Compound	Case	Functional	Remark	Result
bare Mo(110)	ordered monolayer of the sulfonic acid C8H18O3S (R-SO3H → RSO3* + ½ H2, R = octyl), 4.09 molecules per nm², 2 per cell	rev-vdW-DF2	this kind of calculation missed its lab check; such changes were mostly too negative	change in work function on coating -2.93 eV
bare Cu(100)	ordered monolayer of the phosphonic acid C18H39O3P (R-PO(OH)2 → RPO3H* + ½ H2, R = octadecyl), 3.94 molecules per nm², 1 per cell	optB88-vdW on rev-vdW-DF2 geometries	this kind of calculation missed its lab check; such changes were mostly too negative; noisy by about 0.05 eV	change in work function on coating -1.45 eV
bare W(110)	ordered monolayer of the amine C6H7N (R-NH2 → RNH2*, R = phenyl), 3.54 molecules per nm², 1 per cell	optB88-vdW on rev-vdW-DF2 geometries	this kind of calculation missed its lab check; such changes were mostly too negative; noisy by about 0.05 eV	change in work function on coating -2.07 eV
bare m-HfO₂(1̄11) surface	ordered monolayer of the thiol C8H18S (R-SH → RS* + H*, R = octyl, H* on a surface anion), 2.29 molecules per nm², 1 per cell	rev-vdW-DF2	this kind of calculation missed its lab check; such changes were mostly too negative	change in work function on coating (the step in the vacuum level, with no band bending) -0.89 eV